{"compound": "Sr2ZrTaO6", "space_group": "Fm-3m", "method": "SG4", "volume [Å³ per atom]": 13.6}
{"compound": "(10-11) Pt3 Zn2 surface", "space_group": "R-3m", "system": "4.8 Å film", "method": "DFT (r2SCAN)", "surface energy [J/m²]": 1.76}
{"compound": "Ba1 Ga3 Ni1", "space_group": "I4mm", "method": "SevenNet-l3i5 (machine-learned potential)", "elastic constant C44 [GPa]": 22.19, "Poisson's ratio (Hill average)": 0.333, "longitudinal speed of sound in a polycrystal [km/s]": 3.623, "transverse speed of sound in a polycrystal [km/s]": 1.812, "elastic Debye temperature [K]": 218.3}
{"compound": "(110) Ge4 Mo1 Ti1 surface", "space_group": "F222", "system": "6.4 Å film", "method": "DFT (r2SCAN)", "calculated band gap [eV]": 0.00}
{"compound": "Ru1 Sn4", "space_group": "Ccce", "method": "hybrid DFT (HSE06)", "remark": "doubtful: it includes the strain energy of another functional's geometry", "formation energy [eV per atom]": -0.09}
{"compound": "(100) Co4 Ir2 Pt1 surface", "space_group": "Imm2", "system": "5.2 Å film", "method": "DFT-PBEsol", "surface energy [J/m²]": 2.85}
{"compound": "B1 Se1", "space_group": "P-3m1", "system": "sheet, 1 layer", "method": "HSE06+D3", "ionization potential [eV]": 6.27}
{"compound": "In1 La3 O1", "space_group": "R-3m", "system": "Tl_In defect, 1 in 7", "method": "hybrid DFT (HSE06)", "density of states within about 0.4 eV of the Fermi level [states/eV per atom]": 0.523}
{"compound": "(11-20) Cu1 La2 Ni1 O6 surface", "space_group": "R-3", "system": "8.2 Å film", "method": "DFT (LDA)", "calculated band gap [eV]": 0.00}
{"compound": "Rh2CuAl", "space_group": "Fm-3m", "system": "(110) surface, 8.3 Å film", "method": "r²SCAN+D3(BJ)", "work function [eV]": 4.92}
{"compound": "Ba3LaO4", "space_group": "Pmn21", "system": "(010) surface, 7.6 Å film", "method": "DFT-PBEsol", "surface energy [J/m²]": 0.31}
{"compound": "WRuGe2", "space_group": "Fm-3m", "system": "neutral W-on-Ge antisite, 32-atom cell", "method": "DFT-PBEsol", "density of states within about 0.4 eV of the Fermi level [states/eV per atom]": 0.924}
{"compound": "Sc2TiPt9", "space_group": "P4/mmm", "system": "neutral Pt vacancy (site 3 of 4), 24-atom cell, from the pure elements", "method": "hybrid DFT (HSE06)", "remark": "doubtful: it includes the strain energy of another functional's geometry", "formation energy [eV]": 2.53}
{"compound": "Br1 I1 Zr1", "space_group": "Cm", "method": "PET-OMat-S+D3(BJ) (machine-learned potential)", "bulk modulus [GPa]": 28}
{"compound": "Hf6 In1 Pb1 Zn4", "space_group": "I4/mmm", "method": "MACE-MPA-0 (machine-learned potential)", "transverse speed of sound in a polycrystal [km/s]": 1.764, "elastic Debye temperature [K]": 218.8}
{"compound": "Pb4Sn4S2TeSe5", "space_group": "Pm", "method": "hybrid DFT (HSE06)", "remark": "doubtful: it includes the strain energy of another functional's geometry", "energy of mixing from Pb2Sn2SSe3 and Pb2Sn2STe3 in the R-3m structure [meV/atom]": -1.719}
{"compound": "(001) Au1 Sr2 surface", "space_group": "Pnnm", "system": "9.0 Å film", "method": "MS-PBEl", "work function [eV]": 2.53}
{"compound": "Cl2 Hg1 O2 Pb2", "space_group": "C2/m", "method": "DFT (LDA)", "calculated band gap [eV]": 2.20}
{"compound": "Te3 Ti2", "space_group": "R-3", "system": "neutral Te_Ti defect (7-fold site), 30-atom cell, Te-rich", "method": "DFT (r2SCAN)", "formation energy [eV]": 2.15}
{"compound": "paramontroseite VO2", "system": "H_O defect (site 1 of 2), 1 in 16", "method": "DFT (r2SCAN)", "density of states within about 0.4 eV of the Fermi level [states/eV per atom]": 0.411, "spin polarisation near the Fermi level [%]": 99.95, "net spin moment of the cell [μB]": 9, "largest spin moment on one atom [μB]": 1.064}
{"compound": "ordered Sn0.5Ge0.5In2Se4", "space_group": "R3m", "system": "neutral V_Se defect (next to 4 In), 28-atom cell", "method": "DFT (r2SCAN)", "mean outward shift of the defect site's first shell of neighbours [Å]": -0.258, "largest shift of a host atom [Å]": 1.462}
{"compound": "Ca3YAu4", "space_group": "Im-3m", "method": "hybrid DFT (HSE06)", "density of states within about 0.4 eV of the Fermi level [states/eV per atom]": 0.563}
{"compound": "(010) Ga2 In1 P2 Sb1 surface", "space_group": "Imm2", "system": "10.3 Å film", "method": "hybrid DFT (HSE06)", "calculated smallest direct gap [eV]": 0.932}
{"compound": "A15 V3Ir", "space_group": "Pm-3n", "system": "Mg substituting for V, 1 in 24", "method": "r²SCAN+SOC", "density of states within about 0.4 eV of the Fermi level [states/eV per atom]": 0.680}